DFT results

Al$_2$CaSr$_5$O$_8$F$_2$ (Fmm2), La-on-Sr substitution, Wyckoff position 8d at (0.17, 0, 0.34) by r²SCAN with HSE06 band edges (remark: further charges may be stable) → number of unpaired electrons (q = +1) 0.00, number of unpaired electrons (q = 0) 1
MgAs$_4$ (P4$_1$2$_1$2), O-on-As substitution, crystallographic site 8b, atomic coordinates (0.02, 0.9, 0.13) by r²SCAN with HSE06 band edges → number of unpaired electrons (q = +1) 0.00, number of unpaired electrons (q = 0) 1, number of unpaired electrons (q = -1) 0.00
Zn$_4$SeS$_3$ (P$\bar{4}$3m), Mn-on-Zn substitution by r²SCAN with HSE06 band edges → number of unpaired electrons (q = +1) 4, number of unpaired electrons (q = 0) 5
GeTe$_2$O$_6$ (P2$_1$/c), interstitial Te by r²SCAN with HSE06 band edges (remark: further charges may be stable) → number of unpaired electrons (q = +4) 0.00, number of unpaired electrons (q = +2) 0.00, number of unpaired electrons (q = +1) 1, number of unpaired electrons (q = 0) 0.00, number of unpaired electrons (q = -2) 0.00